DFT results

the reaction Ru(acac)(CO)* → Ru(CO)* + acac* on Al-terminated RuAl(100), acac: acetylacetonate by optB88-vdW//rev-vdW-DF2 (remark: this method puts whole depositions too far uphill) => reaction energy (each species adsorbed separately) 0.35 eV
isolated neutral V–Cd atom pair, most stable electronic state found by scalar-relativistic r2SCAN => highest occupied orbital energy (2 Å apart) -3.32 eV, highest occupied orbital energy (2.2 Å apart) -3.65 eV, highest occupied orbital energy (2.4 Å apart) -3.60 eV, highest occupied orbital energy (2.6 Å apart) -3.49 eV